Computed values

compound & system & theory & remark & change in the pre-reaction adsorption energy on including ZPE [eV] \\
\hline
Si(001)-(2×1) with SB steps lacking rebonded edge atoms and H passivation away from the reaction site & reaction C2H2(g) → C2H2* (addition to dangling bonds; one C atom bonds to each site) at two neighbouring atoms of a step's edge (bare Si and bare Si), 4.73 nm² slab cell & r²SCAN+rVV10 & one of the step's bonds has already formed & 0.04 \\